DFT results

At the ωB97M-V/SMD//B3LYP-D4 with no outer waters level, the aqueous conversion of [La(NO3)(OH)(H2O)6]⁺ (distorted dodecahedral, singlet, ligand bound by 1 O) to [La(NO3)(OH)(H2O)4]⁺ (pentagonal bipyramidal, singlet, ligand bound by 2 O) (balanced by liquid water; ligand, in any protonation state: nitrate) (remark: not checked against measurements) shows a ΔG°(25 °C) of -9.6 kJ mol⁻¹.
According to TASK, an N dangling-bond site backed by two Si with F added, close to the Si3N4/polar-GaN interfaces (2.5 Å into amorphous Si3N4 from interface 2 (N face, (000-1), of GaN)) (remark: one site in one model; shallow levels aren't counted; a lower structure may be missing; the passivant doesn't stay bonded at the defect; the defect moves or rebonds away from this site) has a stable charge state at the VBM of GaN of 2 e and a stable charge q at the GaN conduction-band edge Fermi level position of 0.00 e.
According to PBE0-D3(BJ)/SMD//B3LYP-D4, aqueous acid attack by H3O⁺ on cluster-modeled InN (In(OH)2(H2O)-NHIn(OH)2(H2O)) with hydrolytic In-N bond rupture (3 additional explicit water molecules, 1 M etchant, hydrolysis) (remark: this method missed its lab check; includes the metal's uptake of water; the metal may hold too few waters; forms with a further bridge, which can be much lower, were left out) has a Gibbs energy of the transition state relative to the separated reactants (In-N breaking and H transfer, 25 °C) of 11.2 kJ mol⁻¹ and a Gibbs free energy of the product complex relative to the separated reactants at 25 °C of -82.4 kJ mol⁻¹.
According to ωB97M-V/C-PCM//B3LYP-D4, the Ge(GeH3)2(OH)-GeH3 germanium cluster model with its Ge-Ge bond oxidized by H2O2 and NH3 in aqueous solution (single-step oxidation, alternative to the lowest path found, 3 added explicit waters, 1 M preassembled etchant) (remark: this method missed its lab check; ωB97M-V's barriers for Ge and SiGe are far above those from measured etch rates) has a Gibbs energy of activation at 25 °C taken as the largest increase from the reactants or any preceding minimum of 110.9 kJ mol⁻¹.
According to transition-state theory on rev-vdW-DF2//r2SCAN+rVV10, the ligand transfer F* + Hhfac → hfac* + HF, which hands hfac to a top Ga atom (originally bonded to 5 F) on GaF3(01-12) at its fivefold site (surface unit cell of 2.01 nm²) (remark: r2SCAN+rVV10 missed its lab check on barriers; a lower path may exist) has a log10 of the rate constant (s⁻¹) from the adsorbed state at 150 °C of -6.3, a log10 of the rate constant (s⁻¹) from the adsorbed state at 250 °C of -2.6 and a log10 of the rate constant (s⁻¹) from the adsorbed state at 350 °C of -0.1.
At the GGA-PBEsol level, rhenium interfacial diffusion at the coincidence-lattice interface of Ru(0001) against Ti-terminated TiN(111) (commensurate 16:13 interface supercell, rotated 13.9°, TiN strained 0.3%/0.3%) (remark: the same calculation in r2SCAN missed its lab check; an idealized interface) shows an Em of the Re–vacancy complex on Ru sites, ∥ [2-1-10] of 2.91 eV and an Em of the Re–vacancy complex on Ru sites, ∥ [01-10] of 2.91 eV.
According to rev-vdW-DF2, Pt(CH2CHCH2)2 adsorbed on Si-terminated PtSi(011) (axes b < a < c) precovered with 3.8 CH3 per nm² (1.58 nm² surface supercell) (remark: this method missed its lab check on clean surfaces; the layer rearranges into a higher form than its reference, and a lower one may exist) has a ΔE_ads (negative for stable adsorption) of -2.30 eV and an E_ads − E_ads(clean surface), positive if weaker of 1.58 eV.
At the HSE06-D3(BJ)//r2SCAN+rVV10 level, the reaction Zr(py)* + 4 F* → Zr vacancy + ZrF4(py)(g) (py = pyridine) at a top Zr atom (originally bonded to 6 F; already out on the surface, 6.4 Å from its lattice site) on fluorinated monoclinic ZrO2(-111), with 18.0 F per nm² (in a rebuilt form of the surface, 1.33 nm² cell) (remark: not checked against measurements; includes a rearrangement of the surface; the surface has many rebuilt forms, and lower ones may exist; the surface is metastable, as it has a lower form) shows a desorption energy (E_des) of the etch product of 3.20 eV.
At the harmonic transition-state theory on RPBE//rev-vdW-DF2 level, the reaction W((CH3)3CN)2(N(CH3)2)2* → W((CH3)3CN)2(CH3NCH2)(N(CH3)2)* + H* on Si-terminated tetragonal WSi2(112) shows a lg(k_fwd/s⁻¹) at 400 °C of 0.1.
At the HSE level, a silicon vacancy (V_Si) in the vicinity of the Si(001)-Si2N2O interface (interface 1, 3.5 Å deep in Si, site with Si coordination number 4, μe at the VBM of Si, Si as the atomic reservoir) (remark: one site in one model; not checked against measurements) shows a ΔHf (q = -2) of 6.15 eV and a ΔHf (q = -3) of 7.68 eV.
According to r2SCAN molecular dynamics, the recoil ejection of Al from the surface of initially adsorbate-free Al(111) slab with O added at an areal density of 7.3 nm⁻² (Al launched straight out along the surface normal, E_recoil = 7.078 eV, 8×Al-Al + 2×Al-O bonds, 0.70 Å under the highest atom, A = 0.83 nm², T = 0 K, one run) has a vertical rise Δz of Al at 7.66 fs of 0.54 Å, a vertical rise Δz of Al at 15.56 fs of 1.07 Å, a vertical rise Δz of Al at 22.34 fs of 1.52 Å, a vertical rise Δz of Al at 31.13 fs of 2.05 Å, a vertical rise Δz of Al at 41.13 fs of 2.59 Å and a vertical rise Δz of Al at 50.77 fs of 3.03 Å.
At the rev-vdW-DF2 level, SiH4 on Si-terminated Mo3Si(110) with 17.7 preadsorbed Si atoms per nm² (1.35 nm² surface supercell) (remark: the search may have missed a lower arrangement of the layer) shows a length of the longest Si-H bond within the adsorbed species of 1.50 Å.